Q: What does LAK ΔSCF on r²SCAN geometries give for an In atom (with a share of the trapped electrons; neighbours O at 2.04, 2.14, 2.32 and 2.46 Å; nearest metal In at 2.84 Å; 3.39 Å from the defect) at interstitial H (charge -1; as a hydroxyl; nearest metals Ga at 2.3 Å, Ga at 2.3 Å, Zn at 2.4 Å, Zn at 2.5 Å and In at 3.2 Å) in a-InGaZnO4 model prepared by cooling at 270 K/ps (remark: not checked against measurements; a learned potential made the glass; metals trap two of the electrons, and in HSE06 such forms are almost never as stable as charge +1; includes a lasting rearrangement of the glass; without the cell's charged background, about 0.2 eV higher per unit of positive charge)?
A: The core-level In 3d binding-energy shift (relative to its element's mean in the defect-free film) is -0.42 eV.